Simulation summary

Experimentally, unstrained MgSe (zinc blende, F-43m) has a band gap of 4.05 eV (300 K). zinc-blende magnesium selenide ((001) in-plane biaxial strain of -3%) was studied in r²SCAN, where its computed direct band gap equals 3.346 eV.